First-principles data

r2SCAN run on tetragonal Ir2BaGe2 [I4/mmm, #139] finished: K0 = 78 GPa
r2SCAN run on Zr2Co2BeSi [Pmc21] finished: K0 = 156 GPa
r2SCAN run on YPtAs [P63/mmc], no spin finished: K0 = 122 GPa
r2SCAN run on trigonal AlOs2ReV2 [P-3m1, #164] finished: K0 = 294 GPa
r2SCAN run on PdAu2Ga6 [P-3m1] finished: K0 = 89 GPa
r2SCAN run on cubic Cd3Y [Fm-3m, #225] finished: K0 = 66 GPa
PBE run on Mn5Si3-type Zr5Si3 [P6_3/mcm, #193] finished: K0 = 129 GPa
r2SCAN run on hexagonal Ir2Gd [P6_3/mmc, #194] finished: K0 = 210 GPa
r2SCAN+U run on NiPuCl6 [R-3] finished: K0 = 26 GPa
PBE run on Sc3SnB [Pm-3m] finished: K0 = 83 GPa
PBE run on orthorhombic ReP2 [Pnnm, #58], no spin finished: K0 = 191 GPa
r2SCAN run on LuIr3 [Pm-3m] finished: K0 = 246 GPa